[r2SCAN] Ce2HfSe5 [Pnma, no. 62]: average partial charge on cerium by Bader partitioning = 1.81 e, average partial charge on hafnium by Bader partitioning = 2.10 e, average partial charge on selenium by Bader partitioning = -1.14 e
[HSE06] Ti2Pt2SnSi [Pm, no. 6]: computed minimum direct energy gap = 1.46 eV, bandgap calculated with spin–orbit coupling (SOC) = 1.36 eV, computed minimum direct band gap with spin-orbit coupling = 1.38 eV
[r2SCAN] SrCa2LaAu4 [R-3m, no. 166]: CIELAB lightness L* = 82, colour parameter a* = -6, b* (CIELAB color) = 53, CIELAB chroma C* = 53
[r2SCAN] Ca2Cu4GeSi3 [P-4m2, no. 115]: copper 3d occupation number per atom = 9.7, band center ε_3d − EF of occupied Cu states = -3.70 eV, germanium 4s occupation number per atom = 1.6, band center ε_4s − EF of occupied Ge states = -8.73 eV, germanium 4p occupation number per atom = 3.2, band center ε_4p − EF of occupied Ge states = -3.67 eV